First-principles data

- isolated Ta_ad on Cu(100) (biaxial tension, ε = 3%): RPBE (remark: the same calculation in r2SCAN+rVV10 missed its lab check on metal adatoms; the adatom is metastable, as it's lower once it enters or rearranges the surface; functionals disagree on its spin) energy change on adsorbing an isolated atom on the surface (negative if bound) -3.955 eV